{"formula": "CH₃Cl(ads) on NiAl(110) with Al/Ni termination", "xc": "rev-vdW-DF2", "remark": "this method missed its lab check on binding energies", "adsorption free energy in the harmonic approximation at 200 °C and 10 Pa [eV]": 0.70, "adsorption free energy in the harmonic approximation at 300 °C and 10 Pa [eV]": 0.90, "adsorption free energy in the harmonic approximation at 400 °C and 10 Pa [eV]": 1.10}
{"formula": "gaseous CF2Cl", "case": "name: chlorodifluoromethyl radical", "xc": "B2GP-PLYP-D3(BJ)//ωB97X-D3(BJ)", "adiabatic IE [eV]": 8.50, "adiabatic EA [eV]": 1.94}
{"formula": "amorphous In-Ga-Zn oxide (In:Ga:Zn = 1:3:2)", "case": "O atom (bonded to 3 Ga; 2.73 Å from the defect) at an O vacancy holding one H (charge -1; as H on metal; the missing O was bonded to 1 In, 1 Ga and 1 Zn; nearest metals Zn at 1.8 Å, In at 2.3 Å, Ga at 2.8 Å, Zn at 3.2 Å and Ga at 3.5 Å)", "xc": "HSE06 on r2SCAN geometries", "remark": "such values missed their lab check; a learned potential made the glass; metals trap two of the electrons, and in HSE06 such forms are almost never as stable as charge +1; includes a lasting rearrangement of the glass", "¹⁷O quadrupole coupling C_Q (eQV_zz/h) [MHz]": 6.05}
{"formula": "Li–Ni pair (neutral atoms, isolated)", "case": "energetically lowest electronic state obtained", "xc": "scalar-relativistic r2SCAN", "energy separation of the two lowest-lying electronic configurations found at an internuclear distance of 1.6 Å [eV]": 0.53, "energy separation of the two lowest-lying electronic configurations found at an internuclear distance of 1.8 Å [eV]": 0.46}
{"formula": "gas-phase dissociation PH(tBu)⁺ (rearranged) → PH⁺ + tBu", "xc": "ωB97M-V//ωB97X-D3(BJ)", "remark": "not checked against measurements", "E_diss at 0 K [eV]": 5.89}
{"formula": "amorphous In-Ga-Zn oxide (In:Ga:Zn = 2:1:1)", "case": "O atom (bonded to 1 Ga and 2 Zn; to 1 Ga and 3 Zn without the defect; 3.32 Å from the defect) at an O vacancy (charge +2; the missing O was bonded to 1 In, 2 Ga and 1 Zn; nearest metals Ga at 2.1 Å, Ga at 2.2 Å, In at 2.7 Å, Ga at 3.0 Å and Zn at 3.1 Å)", "xc": "r²SCAN", "remark": "such values missed their lab check; a learned potential made the glass; includes a lasting rearrangement of the glass", "¹⁷O quadrupole coupling C_Q (eQV_zz/h) [MHz]": 5.43, "η (EFG)": 0.43}
{"formula": "aqueous cleavage of the Si-N bond of Si(NH2)3-NH2 (a cluster model of silicon nitride) by HO2⁻ (keeping its O-O bond)", "case": "with 3 extra explicit water molecules and 1 M etchant, via an associative route", "xc": "ωB97M-V/SMD//B3LYP-D4", "remark": "this method missed its lab check; ωB97M-V's Si-N barriers are far below those from measured etch rates", "gas-phase electronic energy term in the Gibbs free energy barrier ΔG‡ at 25 °C [kJ mol⁻¹]": -29.5, "continuum solvation term of the activation Gibbs energy ΔG‡ at 25 °C [kJ mol⁻¹]": 15.9, "ΔZPE‡ at 25 °C [kJ mol⁻¹]": 11.3, "thermal enthalpy term ΔH‡_therm of the Gibbs energy of activation at 25 °C [kJ mol⁻¹]": -2.1, "-TΔS term in the Gibbs free energy barrier at 25 °C [kJ mol⁻¹]": 54.0}
{"formula": "a-In–Ga–Zn–O with cation ratio In:Ga:Zn = 3:1:2", "case": "O atom (neighbours Zn at 1.94 Å (which has 4 O), In at 2.08 Å (5 O), In at 2.13 Å (5 O); 2.63 Å from the defect) at an O vacancy holding two H (charge 0; as two H on metals; the missing O was bonded to 4 In; nearest metals In at 1.9 Å, In at 2.2 Å, In at 2.4 Å, In at 2.4 Å and Ga at 3.4 Å)", "xc": "HSE06 ΔSCF on r2SCAN geometries", "remark": "not checked against measurements; a learned potential made the glass", "ΔBE(O 1s) relative to the O mean in the defect-free film [eV]": -0.66}
{"formula": "aqueous cleavage of the Ti-N bond of Ti(NH2)3-NHTi(NH2)3 (a cluster model of a nitrogen-rich nitride of Ti) by F⁻", "case": "3 additional explicit waters, etchant concentration 1 mol/L, via initial coordination of the entering group to the metal", "xc": "ωB97M-V/C-PCM//B3LYP-D4", "remark": "this method missed its lab check; rough, as its top isn't a saddle; the metal has fewer neighbors than in many solids, so may react far more easily than its film; the metal may hold too few waters; ωB97M-V's barriers on metals are below measured ones; forms with a further bridge, which can be much lower, were left out", "Gibbs free energy barrier at 25 °C (largest rise from the reactants or any preceding minimum) [kJ mol⁻¹]": 31.3, "lg(k/s⁻¹) per bond from Eyring theory at 25 °C and c(etchant) = 1 mol/L": 7.3}
{"formula": "gas-phase DEA reaction e⁻ + H₂O₂ → OH⁻ + OH", "case": "parent molecule: hydrogen peroxide", "xc": "B2GP-PLYP-D3(BJ)//ωB97X-D3(BJ)", "remark": "not checked against measurements", "reaction threshold energy from thermochemistry at 0 K [eV]": 0.17}
{"formula": "gaseous W(iPr)F5", "case": "name: pentafluoro(isopropyl)tungsten", "xc": "ωB97M-V//ωB97X-D3(BJ)", "negative-ion energy change on relaxing from the neutral's geometry [eV]": -0.53}
{"formula": "α-quartz SiO₂", "case": "F–P complex (Fᵢ–P_Si), charge +1, spin 1/2, about C1 symmetry, nucleus: O with 2 Si at 1.68 to 1.88 Å, with the most spin", "xc": "PBEsol on HSE06 geometries", "remark": "HSE06, which gave the structure, may spread the hole too far", "a_iso(¹⁷O) [MHz]": -29.0, "¹⁷O dipolar hyperfine coupling T (A∥ = a_iso + 2T) [MHz]": -88.1, "oxygen-17 quadrupole coupling constant (QCC) [MHz]": -7.67, "local spin population from Voronoi analysis [electrons]": 0.569}
{"formula": "loss of one H atom from adsorbed COOH to the Ni(111) surface, leaving CO₂* and H*", "xc": "optB88-vdW//rev-vdW-DF2", "remark": "the same calculation in rev-vdW-DF2 missed its lab check", "forward barrier E_a,fwd, referenced to the adsorbed reactant [eV]": 0.97}
{"formula": "bare m-ZrO₂(1̄11) surface", "case": "surface Zr atom (bonded to 6 O and H, and to N of the adsorbate; 1.3 Å below the adsorbate-free surface's top heavy atom) beside the adsorbed product of the step SiMe3(NMe2) → SiMe3* + NMe2*, coverage = 0.75/nm2", "xc": "PBEsol ΔSCF on r2SCAN+rVV10 geometries", "remark": "its lab check passed, but had no case like this; the product may have lower forms; less sure for a transition metal in a compound", "Zr 3d5/2 chemical shift referenced to the substrate's own Zr 3d5/2 line [eV]": -0.16}
{"formula": "the reaction N(CH3)2* + NH3* → HN(CH3)2* + NH2* on Mo(321)", "xc": "rev-vdW-DF2", "N-H bond length in the transition state (breaking bond) [angstrom]": 1.35, "TS N···H distance (bond formation) [angstrom]": 1.37, "magnitude of the TS imaginary frequency with the slab atoms held fixed [cm-1]": 1308, "transition-state net Bader charge of the adsorbate [e]": -0.56, "ΔZPE‡ (forward) [eV]": -0.11}
{"formula": "amorphous HfO₂ with an initial OH coverage of 6.7 nm⁻², after substitution of 3.3 OH/nm² by Cl", "case": "reaction OH(surface) + 1/2 Cl2(g) → Cl(surface) + 1/2 O2(g) + 1/2 H2(g), 1.20 nm² surface cell", "xc": "RPBE//r2SCAN+rVV10", "remark": "not checked against measurements; a rebuilt layer, which a real surface needn't reach; one patch of a glass that a learned potential made", "mean ΔE_rxn from zero up to this coverage [eV]": 1.10}
{"formula": "clean Cu(111)", "case": "reaction [C2H3O2]* + MoCl5 → Cl* + [C2H3O2]MoCl4* at a full inhibitor layer of acetic acid (bound by AcOH → C2H3O2* + ½ H2; 6.7 per nm²), less one molecule per cell,, 1.48 nm² supercell", "xc": "r2SCAN+rVV10", "remark": "not checked against measurements; from a constrained structure, not a true saddle; the top may be a constrained point on the way into the layer", "transition-state level, with the zero of energy at the separated reactants [eV]": -1.36}
{"formula": "aqueous [Co(C3H4N2)(H2O)5]³⁺", "case": "octahedral, singlet, ligand bound by 1 ring N, protonated at ring N; ligand, in any protonation state: pyrazole", "xc": "ωB97M-V/SMD//B3LYP-D4 with no outer waters", "net atomic charge of cobalt from intrinsic atomic orbitals [e]": 1.49, "intrinsic atomic orbital charge on the pyrazole ligand [e]": 0.33, "average IAO charge per water ligand [e]": 0.24, "IAO partial charge of the most positively charged hydrogen atom [e]": 0.461}
{"formula": "bixbyite In₂O₃", "sg": "No. 206", "case": "P-for-O substitution (P_O), q = +1, with off-site relaxation of the phosphorus atom", "xc": "r²SCAN", "smallest eigenvalue of the on-site force-constant matrix of P [eV/Å²]": 9.8, "P self-force constant in the principal direction of intermediate stiffness [eV/Å²]": 20.8, "on-site IFC of P (stiffest axis) [eV/Å²]": 25.0}
{"formula": "2-atom titanium nucleus on the surface of monolayer MoS₂", "case": "unreacted adsorbed state", "xc": "HSE06+D3(BJ)//r2SCAN+rVV10", "remark": "the same calculation in r2SCAN+rVV10 missed its lab check; rests on an intact structure that is metastable against reacting with the surface", "energy of the heaped or upright form less the flat-lying form [eV]": 1.95}
{"formula": "IrAl", "sg": "Pm-3m", "case": "free-standing 3.03 nm thick (111) film, 35 atomic layers, both faces Al-terminated", "xc": "PBEsol + non-self-consistent spin-orbit coupling on rescaled r2SCAN geometries", "density of states at the Fermi level [states/(eV atom)]": 0.187}
{"formula": "reaction Ru(EtCp)* + H* → Ru* + EtCpH* on Ru(10-15)", "case": "EtCpH: 1-ethylcyclopentadiene", "xc": "RPBE//rev-vdW-DF2", "remark": "this method puts whole depositions too far uphill", "reaction energy relative to isolated adsorbed species, without coadsorbate interactions [eV]": 0.68}
{"formula": "gaseous TeHBr", "xc": "PBE0-D3(BJ)", "dipole moment of the molecule, μ [D]": 1.44, "orbital energy of the HOMO [eV]": -6.58, "computed frontier orbital energy gap [eV]": 3.84, "E_ZPVE [kJ mol⁻¹]": 18.2, "S⦵(298 K) [J/(mol K)]": 284, "wavenumber of the strongest IR-active mode in the harmonic approximation [cm-1]": 2141}
{"formula": "F atom transfer from adsorbed SiF₂CH₃ to the Si-terminated TaSi₂(101̄2) surface, leaving SiFCH₃*", "xc": "rev-vdW-DF2", "remark": "the saddle has no imaginary mode on a rigid slab", "Si-F bond length in the transition state (breaking bond) [angstrom]": 2.14, "transition-state net Bader charge of the adsorbate [e]": -0.70, "ΔZPE‡ (forward) [eV]": -0.03}